Q: What does HSE06 hybrid DFT give for CrSn2TaO8 (space group #71)?
A: The volume is 11.4 Å³/atom.

Task: estimate the PET-OMat-S (machine-learned potential) result for ordered Mg0.5Hg0.5SnSe2 (space group #74) (ordered, space group Imma, 62% unlike pairs).
Answer: volume 25.5 Å³/atom

Task: estimate the mBEEF result for EuSrTi2O6 (space group #121) (under 6 GPa pressure).
Answer: volume 11.6 Å³/atom

Q: What does DFT (PBEsol) give for Ba4Zn6TlCdSn8 (space group #121)?
A: The volume is 26.0 Å³/atom.